{"compound": "2H-phase MoS2 (P63/mmc) with 4.17% Re-for-Mo substitution (dopant concentration 7.7×10²⁰ cm⁻³)", "system": "bulk layered crystal, periodic array of neutral dopants, at the undoped r2SCAN+rVV10 lattice, no spin-orbit coupling", "method": "HSE06 on r2SCAN+rVV10 geometries", "remark": "not checked against measurements", "VBM shift upon doping, with host-core alignment [eV]": -0.045, "valence-band-edge spectral weight after doping [%]": 99, "Re character at the top of the valence band [%]": 2.5, "shift of the conduction band minimum on doping, referenced to the host atomic cores [eV]": -0.043, "spectral weight retained by the conduction band edge [%]": 97, "Re contribution to the conduction band minimum [%]": 6.7}